Simulation summary

the manganese aluminum silicide Mn2Al3Si (space group No. 5) was studied in r2SCAN, where its magnetic moment equals 0.00 μB per atom.
TiB4O2N4 (space group P3) was studied in r2SCAN, where its magnetic moment equals 0.00 μB per atom.
the Y-Ir-Zn compound Y2Ir2Zn (space group No. 71) was studied in revTPSS, where its magnetic moment equals 0.00 μB per atom.
the scandium indium sulfide Sc8InS4 (space group No. 87) was studied in r2SCAN, where its magnetic moment equals 0.00 μB per atom.
calcium silicon nitride (CaSiN2) (space group No. 122) was studied in r²SCAN+rVV10, where its magnetic moment equals 0.00 μB per atom.
CdP2H (space group No. 14) was studied in r2SCAN, where its magnetic moment equals 0.00 μB per atom.
the titanium osmium oxide TiOsO3 (space group No. 148) was studied in r²SCAN+U+rVV10, where its magnetic moment equals 0.00 μB per atom.
the rubidium lanthanum gold sulfide Rb3La2AuS4 (space group No. 14) was studied in r²SCANh, where its magnetic moment equals 0.00 μB per atom.
Within HSE06, Tm2GeO5 (space group No. 14) (remark: 4f moments left out) is found to have a magnetic moment of 0.00 μB per atom.
Within PBEsol, Pd3As2Se4 (space group No. 61) is found to have a magnetic moment of 0.00 μB per atom.
Within r2SCAN, the Zr-Os compound Zr5Os4 (space group No. 217) is found to have a magnetic moment of 0.00 μB per atom.
the mercury molybdenum telluride HgMoTe2 (space group No. 187) was studied in r²SCAN+rVV10, where its magnetic moment equals 0.00 μB per atom.
Within r²SCAN+rVV10, the rhodium platinum arsenide RhPtAs (space group No. 225) is found to have a magnetic moment of 0.00 μB per atom.
Rb2Ag2TeS (space group Pmma) was studied in HSE06+D3, where its magnetic moment equals 0.00 μB per atom.
B3S4Br (space group No. 152) was studied in r2SCAN, where its magnetic moment equals 0.00 μB per atom.
Within LDA, zinc-blende mercury telluride is found to have a magnetic moment of 0.00 μB per atom.
Within r2SCAN, PmAlO3 (space group I4/mcm) (remark: 4f moments left out) is found to have a magnetic moment of 0.00 μB per atom.
Within r2SCAN, HfBiLaCaO6 (space group No. 146) is found to have a magnetic moment of 0.00 μB per atom.
Ni7Ti9O24 (space group R3) was studied in r2SCAN (remark: the magnetic order is undecided), where its magnetic moment equals 0.10 μB per atom.
Within r2SCAN, the thallium rhodium oxide Tl2Rh2O7 (space group No. 227) is found to have a magnetic moment of 0.18 μB per atom.
Within r²SCAN+rVV10, the mercury cadmium palladium telluride HgCdPd4Te12 (space group No. 2) is found to have a magnetic moment of 0.00 μB per atom.
Within r²SCAN+rVV10, Y3SbSe3 (space group No. 214) is found to have a magnetic moment of 0.00 μB per atom.
the indium tungsten oxide In2WO6 (space group No. 150) was studied in HSE06, where its magnetic moment equals 0.00 μB per atom.
MgS (space group F-43m) was studied in r²SCANh, where its magnetic moment equals 0.00 μB per atom.